Calculated properties

1. Ir(C2H4)(CO)3* → Ir(CO)3* + C2H4* on Ir(111): RPBE//rev-vdW-DF2 (remark: a ligand is bound by another atom than usual; an earlier saddle may be higher) activation energy from the adsorbed reactant 1.09 eV
2. reaction HCOOH* → CHOH* + O* on Rh(211) precovered with 1.7 hfac per nm², 1.78 nm² cell, hfac: hexafluoroacetylacetonate: optB88-vdW//rev-vdW-DF2 (remark: the same calculation in rev-vdW-DF2 missed its lab check on clean surfaces' barriers; the search may have missed a lower arrangement of the layer) activation energy from the adsorbed reactant 1.16 eV, transition-state energy relative to the separately adsorbed products 0.99 eV
3. dissociation of adsorbed SiBr2I2 into SiBrI2* and Br* on Si-terminated TaSi2(10-12): r2SCAN+rVV10//rev-vdW-DF2 (remark: the same calculation in rev-vdW-DF2 missed its lab check; the path may rise further; only an estimate, as no saddle converged; further bonds break past the saddle) activation energy from the adsorbed reactant 0.36 eV, TS energy vs. gas-phase reactant -0.29 eV
4. BHOC(CH3)(CHC(CH3)(O))* → acac* + BH* on Ru(10-11), acac: acetylacetonate: RPBE//rev-vdW-DF2 (remark: a lower path, on which other bonds change too, may exist; the barrier may be too low, as DFT didn't follow the whole path) activation energy from the adsorbed reactant 1.06 eV
5. splitting of CHCHCCH* into CHCHC* and CH* on the (010) face of NiSi terminated by nickel and silicon (b the shortest axis, c the longest): optB88-vdW//rev-vdW-DF2 (remark: the same calculation in rev-vdW-DF2 missed its lab check; a much lower path may exist) activation energy from the adsorbed reactant 1.91 eV
6. dissociation of adsorbed CH3CCH into CH3CC* and H* on Al-terminated Al3Ta(110): r2SCAN+rVV10//rev-vdW-DF2 (remark: the same calculation in rev-vdW-DF2 missed its lab check) activation energy from the adsorbed reactant 1.32 eV, TS energy vs. gas-phase reactant -0.43 eV
7. reaction SiC* → C* + Si* on Si-terminated C54-TiSi2(111): RPBE//rev-vdW-DF2 activation energy from the adsorbed reactant 1.26 eV
8. dissociation of adsorbed SiHCl2 into SiCl2* and H* on Si-terminated CoSi2(111): rev-vdW-DF2 (remark: this method missed its lab check) activation energy from the adsorbed reactant 0.35 eV